hydrogen interstitial (H_i) in amorphous In-Ge oxide with In:Ge = 5:1, 155-atom sample no. 4, Fermi level at the conduction band minimum, against ½H2 / HSE06 (relaxed in HSE06) (remark: a learned potential made the glass; not checked against measurements; includes a lasting rearrangement of the glass) / most-stable-site formation energy (charge -1, OH plus two adjacent trapped electrons): -0.19 eV
H interstitial in 4:1:1 (In:Sn:Zn) amorphous In-Sn-Zn oxide, 150-atom sample no. 6, Fermi level at the conduction band minimum, against ½H2 / DD-PBE0 (remark: a learned potential made the glass; not checked against measurements) / site-minimum formation energy, charge +1: -1.33 eV / most-stable-site formation energy (charge -1, only hydridic H counted at -1): 1.11 eV / most-stable-site formation energy (charge -1, OH plus two adjacent trapped electrons): 0.09 eV